Simulation summary

Q: What does HSE06 (partly with r2SCAN force constants) + T-matrix and Boltzmann transport give for magnesium replacing indium in IGZO [R3m] (ordered structure, charge state -1, phonon-carrier scattering neglected, defect concentration 1×10²⁰ cm⁻³, directionally averaged) (remark: the same calculation in r2SCAN missed its lab check on dopants that give free carriers; the real, disordered material conducts heat much less well)?
A: The lattice thermal conductivity at 300 K with defect scattering from the mass difference only is 23.7 W/(m·K).

Q: What does harmonic transition-state theory on r2SCAN+rVV10//rev-vdW-DF2 give for the reaction Al(dmap)(CH3)* → Al(dmap)* + CH3* on Cu(111) (dmap: 1-dimethylamino-2-propoxide) (remark: the same calculation in rev-vdW-DF2 missed its lab check on barriers)?
A: The decadic logarithm of the forward rate coefficient in s⁻¹ at 200 °C is 5.2, the decadic logarithm of the forward rate coefficient in s⁻¹ at 300 °C is 6.5, the decadic logarithm of the forward rate coefficient in s⁻¹ at 400 °C is 7.5 and the log10 kb (s⁻¹ per site, unit coverages) at 300 °C is 9.2.

Task: estimate the r2SCAN meta-GGA result for boron replacing silicon complexed with a germanium vacancy in zinc blende Si₀.₅Ge₀.₅ (alloy with ordered site occupancy, spin-only moment 1 μ_B at charge state 0, 0 μ_B at charge state -1) (remark: the same atoms are lower as another defect; the spin is unsure).
Answer: mass-weighted lattice relaxation ΔQ between the 0 and -1 charge states 5.21 amu^½ Å and maximum atomic displacement between charge states 0 and -1 0.53 Å

Q: What does DFT-LDA give for BaZrO₃ perovskite ((001) film at +1% biaxial strain, space group Fmmm, pseudocubic axes a ≤ b) (remark: not checked against measurements; its symmetry isn't settled)?
A: The cell length a is 4.187 Å, the unit-cell edge length b is 4.187 Å, the lattice parameter c is 4.118 Å, the unit-cell volume per formula unit (V/Z) is 72.21 Å³ and the mean angle subtended at a shared anion by adjacent octahedral cations is 172.1 °.

Q: What does HSE06 on r2SCAN geometries give for an O atom (bonded to 1 In and 2 Ga at 1.81 to 2.18 Å) in In-Ga-Zn oxide (amorphous, 2:2:1 metal atomic ratio) (undefected host, quenched structure no. 1) (remark: such values missed their lab check; a learned potential made the glass)?
A: The ¹⁷O quadrupolar coupling constant C_Q is 6.30 MHz.

Q: What does CCSD(T)//ωB97X-D3(BJ) give for dissociative electron capture by gaseous GaCl₃(NH₃) to give GaCl₂(NH₃) + Cl⁻ (remark: not checked against measurements)?
A: The 0 K thermochemical limit for the reaction is 1.01 eV.

Task: estimate the r2SCAN+rVV10//rev-vdW-DF2 result for an adlayer of Me-amd on Ru(10-11) (1.59 nm² cell, Me-amd: N,N'-dimethylacetamidinate) (remark: not checked against measurements).
Answer: average formation energy ΔE_form per adsorbed species at 0.6 adsorbates/nm², with gaseous CH₄, NH₃ and H₂ as references 2.28 eV, average formation energy ΔE_form per adsorbed species at 1.3 adsorbates/nm², with gaseous CH₄, NH₃ and H₂ as references 2.39 eV, average formation energy ΔE_form per adsorbed species at 1.9 adsorbates/nm², with gaseous CH₄, NH₃ and H₂ as references 2.48 eV, average formation energy ΔE_form per adsorbed species at 2.5 adsorbates/nm², with gaseous CH₄, NH₃ and H₂ as references 2.55 eV, average formation energy ΔE_form per adsorbed species at 3.2 adsorbates/nm², with gaseous CH₄, NH₃ and H₂ as references 2.99 eV and average formation energy ΔE_form per adsorbed species at 3.8 adsorbates/nm², with gaseous CH₄, NH₃ and H₂ as references 3.23 eV

Q: What does r2SCAN meta-GGA give for an O atom (bonded to 3 Ga at 1.84 to 1.94 Å) in In-Ga-Zn oxide (amorphous, 4:2:3 metal atomic ratio) (undefected host, quenched structure no. 4) (remark: such values missed their lab check; a learned potential made the glass)?
A: The ¹⁷O quadrupolar coupling constant C_Q is 4.43 MHz and the quadrupolar asymmetry parameter ηQ is 0.26.

Q: What does r2SCAN+rVV10 give for polar orthorhombic (Pca21) Hf0.5Zr0.5O2 with Y on 6.25% of the cation sites and compensating vacancies on 1.56% of the O sites ((001) film at +1% biaxial strain, one quasi-random Hf15Zr15Y2O63 cell, single domain, axis 1 the long one and 3 along the polarization as counted from fluorite) (remark: not checked against measurements)?
A: The elastic stiffness constant C11 is 328 GPa, the elastic stiffness constant C22 is 375 GPa, the elastic stiffness constant C33 is 363 GPa, the elastic stiffness constant C23 is 118 GPa, the elastic stiffness constant C13 is 99 GPa and the elastic stiffness constant C12 is 120 GPa.

Q: What does ωB97M-V//ωB97X-D3(BJ) give for the gas-phase dissociative electron attachment e⁻ + BBr3(SMe2) → BBr3⁻ + Me2S (remark: not checked against measurements)?
A: The 0 K thermochemical limit for the reaction is 0.03 eV.

Q: What does r2SCAN meta-GGA give for Zr on Si's site next to interstitial O in α-quartz SiO2 [P3221] (charge 0, C1 symmetry, atom: the defect's O, with 1 O and 1 Zr as neighbours)?
A: The O-O-Zr angle is 73 °.

Q: What does r2SCAN+rVV10 give for the ligand transfer F* + Sn(acac)2 → acac* + SnF(acac), which hands acac to a top Ga atom (originally bonded to 3 F and 2 O) on fluorinated beta-Ga₂O₃(010), 11.6 F/nm² (in-plane supercell area: 1.37 nm2) (remark: the surface is metastable, as it has a lower form)?
A: The new O–Ga bond length in the product is 1.87 Å.

Task: estimate the RPBE on r2SCAN geometries result for Mo on Si's site in TaSi2 [P6222] (remark: not checked against measurements).
Answer: E_sol(Mo), μ_Mo = E_bulk(Mo), μ_Si = E_bulk(Si) 2.15 eV

Task: estimate the rev-vdW-DF2//r2SCAN+rVV10 result for the ligand transfer F* + Si(CH3)4 → CH3* + SiF(CH3)3, which hands CH3 to the added Al atom (originally bonded to 5 F) on α-AlF3(01-12) with one added AlF3 unit (1.92 nm² cell) (remark: r2SCAN+rVV10 missed its lab check on barriers; a higher saddle may lie on the way; the barrier may be largely the molecule's release from another site).
Answer: ΔE‡ relative to the adsorbed state 1.32 eV, relative energy of the transition state, with the separated reactants as zero 0.60 eV and reverse barrier height referenced to the adsorbed products 1.56 eV

Task: estimate the transition-state theory on optB88-vdW//r2SCAN+rVV10 result for tricarbonyl(trimethylenemethane)ruthenium adsorbed on a full inhibitor layer of butanal (bound by butanal → C4H7O* + ½ H2; 5.6 per nm²) on clean TiN(100) surface (1.78 nm² periodic slab model) (remark: not checked against measurements; its electronic state is in doubt; with estimated vibrations).
Answer: log10(k_des/s⁻¹) for molecular desorption at 150 °C 11.1 and log10(k_des/s⁻¹) for molecular desorption at 250 °C 12.4

Q: What does HSE06 hybrid DFT give for a regular Si atom (as a self-trapping site) near the interface of monoclinic HfO2(001) on amorphous SiO2 (site in the amorphous SiO₂ film, 0.6 Å off interface 1, CN = 4 (O)) (remark: one site in one model; a metastable level; the carrier is trapped on other atoms nearby; this method missed its lab check; includes rebonding)?
A: The ε_vert(+1→0) − E_VBM(monoclinic HfO₂) is 2.91 eV, the lattice relaxation energy following the vertical +1 → 0 transition is 1.94 eV and the 1D configuration coordinate offset ΔQ, charge states +1/0 is 5.2 amu^½ Å.

Task: estimate the optB88-vdW//rev-vdW-DF2 result for SiCl₃N(CH₃)₂/C49-TiSi₂(021) (Si-terminated, a < c < b) (remark: the same calculation in rev-vdW-DF2 missed its lab check).
Answer: energy of adsorption (negative = exothermic) -0.81 eV and formation energy with respect to gaseous CH₄, NH₃, SiH₄, HCl and H₂ -2.02 eV

Q: What does r2SCAN on PBEsol geometries give for amorphous-phase Mo₅₄Si₃₆O₁₀ (liquid-quenched) (remark: a learned potential made the glass)?
A: The D(EF) is 0.53 states/(eV atom).

Task: estimate the HSE06 hybrid DFT result for the aluminum–vacancy pair in c-elemental silicon (defect charge -2, spin quantum number 1/2, local symmetry approx. C2h).
Answer: total aluminum spin population 0.02 electrons and total silicon spin population 0.98 electrons

Q: What does HSE06 (partly with r2SCAN force constants) + T-matrix and Boltzmann transport give for sodium replacing boron in c-boron nitride (defect charge +1, spin moment 3 μB, concentration 1·10²⁰ cm⁻³, neglecting scattering by free electrons and holes) (remark: the same calculation in r2SCAN missed its lab check on dopants that give free carriers; the defect's scattering is probably a little low; leaves out scattering by the defect's spin or reorientation; from a small supercell, whose images affect the defect strongly)?
A: The lattice thermal conductivity at 300 K with a boundary scattering length of 20 nm is 56.4 W/(m·K), the lattice thermal conductivity at 300 K with a boundary scattering length of 100 nm is 137 W/(m·K) and the lattice thermal conductivity at 300 K with a boundary scattering length of 1000 nm is 239 W/(m·K).

Q: What does r2SCAN+rVV10 give for a top Zr atom (originally bonded to 6 O) carrying 3 Me2amd (the surface has 3 H on its O atoms; Me2amd = N,N'-dimethylacetamidinate) on ZrO₂(1̄11) (monoclinic phase, bare surface) (in-plane supercell area: 1.33 nm2) (remark: a state may be metastable; crowded by its periodic images)?
A: The q_Bader(Zr) is 2.57 e, the Q_Bader(ligands, total) is -1.92 e, the Δz of the Zr atom (positive outward) is 1.87 Å, the minimum bond length of the Zr atom to the surface is 1.94 Å and the remaining surface coordination of the Zr atom, ligands excluded is 3.

Q: What does transition-state theory on optB88-vdW//r2SCAN+rVV10 give for the reaction [S]* + SiH(NMe2)3 → NMe2* + [S]SiH(NMe2)2* (SiH(NMe2)3 = tris(dimethylamino)silane) at a full inhibitor layer of butanethiol (bound by BuSH → C4H9* + S* + ½ H2; 2.7 per nm²) on clean W(110) surface (1.48 nm² supercell, gas pressure 10 Pa) (remark: not checked against measurements; an unconfirmed saddle; with estimated vibrations)?
A: The log10 k_fwd (k_fwd in s⁻¹, adsorbed reactant) at 250 °C is -17.6.

Q: What does PBE0-D3(BJ)//ωB97X-D3(BJ) give for OH⁻ formation from WF₃(OH) by gas-phase DEA with loss of neutral WF₃ (remark: not checked against measurements; a ground state's spin is unsure)?
A: The 0 K thermochemical limit for the reaction is 2.79 eV.

Task: estimate the r2SCAN meta-GGA result for an O atom (bonded to 1 In and 2 Ga; 3.54 Å from the defect) at interstitial H (charge -1; as a hydroxyl; nearest metals Ga at 2.4 Å, In at 2.5 Å, Ga at 2.6 Å, In at 2.6 Å and In at 2.7 Å) in amorphous In-Ga oxide (In:Ga = 2:1) (remark: not checked against measurements; a learned potential made the glass; metals trap two of the electrons, and in HSE06 such forms are almost never as stable as charge +1; without the cell's charged background, about 0.2 eV higher per unit of positive charge; with the core hole its sign may differ).
Answer: initial-state O 1s core-level binding energy shift relative to the O average in the defect-free film 0.14 eV and initial-state oxygen 1s core-electron binding energy minus that of the same atom without the defect 0.14 eV